Computed values

crystal  space group  system  method  distance between the Rh-Rh neighbours that the load stretches most (at 14% shear strain) [Å]  distance between the Rh-Rh neighbours that the load stretches most (at 17.5% shear strain) [Å]
rhodium  Fm3̄m, #225  (111)[112̄] shear at a constant hydrostatic pressure of 8 GPa, other stress components relaxed, stress and strain relative to the hydrostatic state  DFT-r2SCAN  2.861  2.922